- NaBeSb (sodium beryllium antimonide) (No. 187): DFT (PBEsol) (remark: without LO-TO splitting) top zone-centre optical mode 539 cm⁻¹
- NaLiAl₂O₄ (sodium lithium aluminum oxide) (No. 166), superlattice, 2/2 stacking: DFT (PBEsol) ΔH_f -2.73 eV atom⁻¹